DFT results

Calculations on L12 Au3Cu (+1% biaxial strain in the (110) plane) with EAM (force field) yield an elastic strain energy of 1.856 meV per atom and a mean in-plane stress σ_∥ (positive = tensile) of 1.940 GPa.
Calculations on TiF3 (titanium trifluoride) in Pm-3m with SOGGA yield a N(E) within ~0.2 eV of E_F of 0.536 states/eV per atom, an average v_F of 2.670 10⁵ m/s, a spin polarization around the Fermi energy of 99.13 %, an isotropic shear modulus μ (Hill approximation) of 47.13 GPa, a Young's modulus E in the Hill approximation of 124.0 GPa and an elastic constant C11 of 284.7 GPa.
With r2SCAN, we obtain for ordered FeAl1.5Ga0.5 in C2 a hole effective mass (harmonic mean over directions) of 0.275 m_e, an isotropic shear modulus μ (Hill approximation) of 95.95 GPa, a Young's modulus E in the Hill approximation of 240.5 GPa, a Poisson's ratio ν_H in the Hill approximation of 0.253 and an aggregate compressional wave velocity V_P of 7.077 km s⁻¹.
With PBEsol, we obtain for RuNi7Ge4 in P-3m1 a N(E) within ~0.4 eV of E_F of 0.581 states/eV per atom.
With PET-OMat-S (machine-learned potential), we obtain for U2Mn in P6/mmm an isotropic shear modulus μ (Hill approximation) of 65.92 GPa, a Young's modulus E in the Hill approximation of 177.1 GPa, an elastic constant C11 of 300.9 GPa, an elastic constant C12 of 225.4 GPa, an elastic constant C13 of 96.53 GPa and an elastic constant C33 of 286.0 GPa.
Calculations on Sn5PbSe8 in C2/m with PET-MAD-S 1.6 (machine-learned potential) (remark: doubtful: it includes the strain energy of another functional's geometry) yield a formation energy per atom of -0.41 eV/atom.
Calculations on cadmium tin phosphide chalcopyrite (+1.5% biaxial strain in the (001) plane) with SevenNet-l3i5 (machine-learned potential) yield a volume of 26.6 Å3/atom.
Calculations on Mg2VO3 in Immm (+2% uniaxial strain along [010], other dimensions held) with HSE06 yield a mean nearest-neighbour distance of 2.094 Å, a shortest O–neighbor distance in the first coordination shell of 2.074 Å and a longest center-to-vertex distance in the O coordination polyhedron of 2.170 Å.
Calculations on CsLiTeBr4Cl2 in C2 with PBEsol yield a volume of 35.7 Å3/atom.
Calculations on Ta2Co3Al in Cmmm with SOGGA (remark: doubtful: it includes the strain energy of another functional's geometry) yield a formation energy per atom of -0.28 eV/atom.
With r2SCAN+D3(BJ), we obtain for Bi8Te3 in R-3m (-3% uniaxial strain along [0001]) an elastic strain energy of 2.727 meV per atom and a σ (uniaxial, tension positive) of -0.856 GPa.
Calculations on Zr6CrSb2 in P-62m (-1% uniaxial strain along [1-100]) with MVS yield a N(E) within ~0.2 eV of E_F of 0.846 states/eV per atom.